Simulation summary

## TaNb2WO6 in R3
r2SCAN+D3(BJ)-ATM results
volume per atom: 11 Å³ per atom

## orthorhombic IrAgCu₂ in Pmm2
PET-OMAD-S (machine-learned potential) results
lowest ω_opt(Γ) (< 0 if imaginary): 79.32 1/cm

## tetragonal Mg₄IrCu in I422, at 10 gigapascals
DFT (PBEsol) results
volume per atom: 16 Å³ per atom

## K3CuO2 in Ibam
DFT (r2SCAN) results
remark: without LO-TO splitting
ω_max(Γ): 527 1/cm

## orthorhombic TiTaW₆ in Amm2
SevenNet-0 (machine-learned potential) results
remark: without LO-TO splitting
ω_max(Γ): 212 1/cm

## monoclinic Cd₃PI₃ in Pm
PET-MAD-S 1.6+D3(BJ) (machine-learned potential) results
volume per atom: 35 Å³ per atom

## monoclinic NaAsTi₂O₆ in C2/m
r2SCAN+D3(BJ)-ATM results
calculated bandgap: 2.1 eV

## tetragonal KLiCdS₂ in I4̄m2
PET-MAD-S 1.6 (machine-learned potential) results
volume per atom: 23 Å³ per atom